Simulation summary

PBEsol on r²SCAN geometries predicts that a substitutional Li impurity at the Al site (Li(Al)) in PtAl₂ (Fm-3m, No. 225) (rich limits from the elemental reference phases or the onset of spontaneous vacancy formation, neglecting secondary compound phases) (remark: not checked against measurements) has a solution energy (Pt-rich, Li from bulk Li) of -0.41 eV and a solution energy (Al-rich, Li from bulk Li) of 0.89 eV. r²SCAN+rVV10 predicts that the reaction O-H* + O-Zr(C5H5)(NMe2)2* → (O)2Zr(C5H5)(NMe2)* + HNMe2 (later ligand exchange; following O-H* + ZrCp(NMe2)3 → O-Zr(C5H5)(NMe2)2* + HNMe2; the grafted Zr is bonded to one O and one OH of the surface) on hydroxylated hexagonal La₂O₃(0001) surface with 10.0 OH/nm² (1.20 nm² surface cell) (remark: other bonds change too) has a H-N distance at the transition state (a bond that the reaction forms) of 1.27 Å, a Zr-O distance at the transition state (a bond that the reaction forms) of 2.91 Å, a O-H distance at the transition state (a bond that the reaction breaks) of 1.25 Å, a Zr-N distance at the transition state (a bond that the reaction breaks) of 2.37 Å and a lower bound on the transition state's imaginary frequency of 938 cm-1. ωB97M-V/SMD//B3LYP-D4 with no outer waters predicts that the aqueous equilibrium [Cr(H2O)6]³⁺ + C2H7NO ⇌ [Cr(C2H8NO)(OH)(H2O)4]³⁺ + H2O (ligand, in any protonation state: ethanolamine) (remark: this method missed its lab check; the method's mean absolute error on like measurements is 9.3 log units) has a log10 of the binding constant at 25 °C of 10.2 and a standard Gibbs energy of reaction at 25 °C of -58.5 kJ/mol. r²SCAN + T-matrix and Boltzmann transport predicts that a substitutional Cu impurity at the C site (Cu(C)) in 3C-SiC (F-43m, No. 216) (neutral defect with 3 unpaired electrons, concentration 1 × 10²⁰ cm⁻³) (remark: this method missed its lab check; leaves out scattering by the defect's spin or reorientation) has a mean phonon-defect scattering rate from the force-constant change alone (2 THz) of 0.18 ns⁻¹, a mean phonon-defect scattering rate from the force-constant change alone (3 THz) of 1.1 ns⁻¹, a mean phonon-defect scattering rate from the force-constant change alone (4 THz) of 4.8 ns⁻¹, a mean phonon-defect scattering rate from the force-constant change alone (6 THz) of 200 ns⁻¹, a mean phonon-defect scattering rate from the force-constant change alone (8 THz) of 120 ns⁻¹ and a mean phonon-defect scattering rate from the force-constant change alone (12 THz) of 100 ns⁻¹. B3LYP-D4/C-PCM gives OH⁻/N(CH₃)₄⁺ attack on the Si–N bond of Si(OSiH₃)₃–NHSiH₃ (SiON cluster model) in water (associative mechanism, 3 additional explicit waters, preformed etchant complex at 1 mol/L) (remark: this method missed its lab check; ωB97M-V's Si-N barriers are far below those from measured etch rates) a Gibbs energy rise at 25 °C (between the two points that set ωB97M-V's barrier) of 45.2 kJ/mol. HSE06 predicts that near-interfacial Si-site C in the Al₂O₃/4H-SiC(0001) system (site bound to 4 C in 4H-SiC, 0.6 Å from interface 2, where its (000-1) carbon face meets Al₂O₃) (remark: one site in one model; includes a wider rearrangement of the stack; this method missed its lab check; includes rebonding) has a mass-weighted displacement ΔQ between the charge states (+1/-1) of 21.2 amu^½ Å. r2SCAN gives NbP (I41md) (NbAs-type structure, in tension along [001], other stresses relaxed) a distance between the Nb-P neighbours that the load stretches most (at 12.5% tensile strain) of 2.645 Å, a distance between the Nb-P neighbours that the load stretches most (at 15% tensile strain) of 2.671 Å, a distance between the Nb-P neighbours that the load stretches most (at 17.5% tensile strain) of 2.700 Å, a distance between the Nb-P neighbours that the load stretches most (at 20% tensile strain) of 2.731 Å, a distance between the Nb-P neighbours that the load stretches most (at 22.5% tensile strain) of 2.765 Å and a distance between the Nb-P neighbours that the load stretches most (at 25% tensile strain) of 2.803 Å. r²SCAN ΔSCF predicts that an Al atom (bonded to 4 O at 1.75 to 1.91 Å and 1 F at 1.81 Å; bonded to the added F; 3.0 Å into the amorphous Al2O3 from the electrode's outer plane) at F on O's site (1.8 Å into the amorphous Al2O3 from the electrode's outer plane) in a stack of W(110)/amorphous Al₂O₃/W(110) with an excess of 6.2 O atoms nm⁻² (remark: atoms' shifts narrowly missed their lab check; one small model of the interface; the stack has a lower, rebuilt form; includes a wider rearrangement of the stack; atoms move off their sites; the oxide's binding energies are probably too high) has a core-level Al 2p binding energy (from the Fermi level, calibrated to one measured line) of 75.01 eV. PBEsol gives interstitial O at the Σ3 (112)[1-10] symmetric tilt grain boundary in L12 Al3Sc (1.64 nm² per solute atom) (remark: not checked against measurements; the cut leaves faces that lie above the crystal's plain ones) a Rice-Wang change in the work of separation per solute atom (negative if embrittling) (solute left where the cleavage finds it) of -0.47 eV. DD-PBE0 gives the molecular O₂ interstitial defect in amorphous InGaO (In/Ga = 1/5) (void-adjacent site where it sits as triplet O₂ in charge state 0, neither O bonded to a metal) (remark: a learned potential made the glass; not checked against measurements, and a related check on crystals missed; one site in one model) an effective correlation energy U of -0.41 eV. ωB97M-V//ωB97X-D3(BJ) predicts that the gas-phase dissociation MnEt(CO)4⁺ → MnEt(CO)3⁺ (rearranged) + CO (remark: not checked against measurements; far from the other functionals; the double hybrid and the other functionals disagree; a ground state's spin is unsure) has a dissociation energy at 0 K of 0.75 eV. harmonic transition-state theory on optB88-vdW//rev-vdW-DF2 predicts that the reaction Zr(N(CH3)2)3(Cp)* → Zr(cyclo[CCHCHCHCH])(N(CH3)2)3* + H* on Al-terminated D023-ZrAl3(110) (remark: the same calculation in rev-vdW-DF2 missed its lab check on barriers) has a log10 of the forward rate constant in s⁻¹ (200 °C) of 3.8, a log10 of the forward rate constant in s⁻¹ (300 °C) of 5.5, a log10 of the forward rate constant in s⁻¹ (400 °C) of 6.7, a log10 of the backward rate constant in s⁻¹ (300 °C, per site at unit coverages) of -0.5 and a log10 of the reaction probability per collision from the gas (300 °C) of -1.5. HSE06 on r²SCAN geometries gives an O atom (bonded to 2 In and 1 Ga; 2.75 Å from the defect) at interstitial H (charge -1; as H on metal; nearest metals Ga at 1.7 Å, In at 1.9 Å, Ga at 3.0 Å, In at 3.2 Å and In at 3.4 Å) in amorphous In-Ga oxide (In:Ga = 2:1) (remark: such values missed their lab check; a learned potential made the glass; the structure isn't a minimum in HSE06; usually not the lowest form at this charge) a quadrupole coupling C_Q of ¹⁷O of 5.92 MHz. r²SCAN with half a core hole gives an O atom (neighbours Zn at 1.90 Å (which has 3 O), Zn at 1.98 Å (4 O), Zn at 2.02 Å (4 O), In at 2.44 Å (6 O); 2.45 Å from the defect) at an O vacancy (charge +2; the missing O was bonded to 4 Zn; nearest metals Zn at 2.0 Å, Zn at 2.1 Å, Zn at 2.3 Å, Zn at 2.5 Å and Zn at 3.3 Å) in amorphous oxide of In and Zn in the atomic ratio 1:5 (remark: such values missed their lab check; a learned potential made the glass; includes a lasting rearrangement of the glass) a shift of the onset of the O K-edge absorption (relative to the same atom without the defect) of -0.42 eV and a shift of the centroid of the O K-edge absorption (relative to the same atom without the defect) of 0.19 eV. r²SCAN+rVV10//rev-vdW-DF2 gives HCl adsorbed on Ru/Si-terminated CsCl-type RuSi(110) precovered with 3.1 Cl per nm² (0.97 nm² cell) (remark: the same calculation in rev-vdW-DF2 missed its lab check on clean surfaces; an adsorbed state may be short-lived) an adsorption energy (negative if bound) of -0.29 eV and a change in adsorption energy from the clean surface (positive if weaker) of 0.04 eV. PBEsol on HSE06 geometries predicts that Pb on Ga's site in wurtzite GaN (P63mc) (charge 0, spin 1/2, about C3v symmetry, nucleus: Ga with 4 N at 1.95 to 1.96 Å, 2.92 Å from the atom with the most spin) has a quadrupole coupling eQVzz/h of ⁶⁹Ga of 4.71 MHz and a net spin on the atom (in its Voronoi cell) of 0.003 electrons.